Calculated properties

r2SCAN on r2SCAN+rVV10 geometries gives a surface O atom (bonded to 3 Hf; 2.7 Å below the adsorbate-free surface's top heavy atom) beside intact adsorbed SiMe3(NMe2) on clean (001) face of HfO2 in the monoclinic phase (at a coverage of 0.95/nm²) (remark: the surface is metastable, as it has a lower form; a bond of the surface opens) an initial-state Bader charge of O (no core hole) of -1.31 e and a Bader charge on core-ionised O, counting the hole's positive charge of -0.79 e.